Calculated properties

With DFT (LDA), we obtain for HfMn5O6 (P-6) (remark: not the ground state; doubtful: it includes the strain energy of another functional's geometry) a mixing energy relative to HfO and MnO in the P-62m structure of -154.2 meV per atom.